monoclinic C$_{10}$H$_{16}$FeN$_6$O$_2$ (Cc) was studied in r2SCAN+rVV10, where its m$_e$* along a equals 2.7 m₀ and its electron effective mass along [010] equals 5.6 m₀.
Pb4EuSb3O13 (Cm) was studied in r2SCAN, where its effective electron mass at 8° to the a direction equals 42 m₀.
trigonal AlPaVO$_6$ (P312) was studied in r2SCAN, where its ab-plane effective electron mass equals 10 m₀ and its m$_e$*[001] equals 20 m₀.
C16H14N2O3S (P-1) was studied in r2SCAN+rVV10, where its effective electron mass at 17° to the a direction equals 2.7 m₀ and its electron effective mass m* along a direction tilted 20° from the reciprocal axis b* equals 5.4 m₀.
monoclinic NiC$_2$N$_2$H$_4$S$_4$ (P2$_1$/c) was studied in r2SCAN+rVV10, where its electron m* at 10° relative to [101] equals 3.9 m₀, its electron m* at 7° relative to [10$\bar{1}$] equals 5.2 m₀ and its electron effective mass along [010] equals 8.8 m₀.
KTlNpCl6 (P-31c) was studied in r2SCAN+rVV10, where its ab-plane effective electron mass equals 28 m₀ and its m$_e$*[001] equals 30 m₀.
RaZn2As2 (I4/mmm) was studied in r2SCAN, where its ab-plane effective electron mass equals 0.18 m₀ and its m$_e$*[001] equals 1.1 m₀.
orthorhombic NaYUS$_4$ (Imma) was studied in r2SCAN+rVV10, where its m$_e$*[001] equals 3.8 m₀, its electron effective mass along [010] equals 4.4 m₀ and its m$_e$* along a equals 7.5 m₀.
Within r2SCAN, rhombohedral InGaO$_3$ (R$\bar{3}$) is found to have an ab-plane effective electron mass of 0.22 m₀ and a m$_e$*[001] of 0.22 m₀.
Sr$_2$YReO$_6$ double perovskite was studied in r2SCAN, where its conduction-band effective mass at 3° from the normal to the (001) plane equals 1.0 m₀, its electron effective mass along [010] equals 1.8 m₀ and its effective electron mass at 3° to the a direction equals 1.8 m₀.
Within r2SCAN+rVV10, triclinic C$_9$H$_{15}$BN$_8$ (P$\bar{1}$) is found to have an electron m* at 7° relative to [10$\bar{1}$] of 4.7 m₀, an electron m* at 24° relative to [101] of 7.2 m₀ and an electron effective mass m* along a direction tilted 16° from the reciprocal axis b* of 16 m₀.
C19H13CoNO5 (C2/c, #15) was studied in r2SCAN+rVV10, where its electron effective mass along [010] equals 1.3 m₀, its electron effective mass at 15° from the normal to the bc plane equals 3.2 m₀ and its electron effective mass m$_e$* at 15° from c equals 6.8 m₀.
Within r2SCAN, Li6TlIrO6 (R-3m) is found to have an ab-plane effective electron mass of 7.4 m₀ and a m$_e$*[001] of 7.9 m₀.
Within r2SCAN, PrCuS2 (P21/c, No. 14) is found to have an electron effective mass along [010] of 0.37 m₀, an electron m* at 19° relative to [101] of 0.39 m₀ and an effective electron mass at 21° to the a direction of 1.2 m₀.
Within r2SCAN, Bi4Ti3O12 (Aea2) is found to have a m$_e$*[001] of 0.95 m₀ and an electron effective mass along [010] of 0.96 m₀.
tetragonal Rb$_2$KOsO$_4$ (I4/mmm) was studied in r2SCAN, where its ab-plane effective electron mass equals 10 m₀ and its m$_e$*[001] equals 19 m₀.